Calculated properties

| crystal | symmetry | method | remark | result |
|---|---|---|---|---|
| MgGa2SnO6 | R3 | r²SCAN+D3(BJ) | - | directionally averaged hole effective mass (harmonic mean) 1.657 mₑ |
| Be2Zn2STe3 | Pmm2 | r²SCAN | - | directionally averaged hole effective mass (harmonic mean) 0.319 mₑ |
| Y2O2ClI | P4mm | mBEEF | - | directionally averaged hole effective mass (harmonic mean) 0.781 mₑ |
| GaAlSe3 | Cmc21 | LDA | - | directionally averaged hole effective mass (harmonic mean) 0.923 mₑ |
| HgZnSe2 | Pmn21 | TASK | doubtful | directionally averaged hole effective mass (harmonic mean) 0.258 mₑ |
| RbKAuAs | Ama2 | OFR2 | doubtful | directionally averaged hole effective mass (harmonic mean) 1.834 mₑ |
| Ga5AlN6 | C222 | GGA-PBEsol | - | directionally averaged hole effective mass (harmonic mean) 0.417 mₑ; G_VRH 107.4 GPa; Hill Young's modulus E_H 271.2 GPa; VRH Poisson's ratio 0.263; empirical-model Hv 16.22 GPa |
| MgCdO2 | C2/c | GGA-PBEsol | doubtful | directionally averaged hole effective mass (harmonic mean) 1.637 mₑ |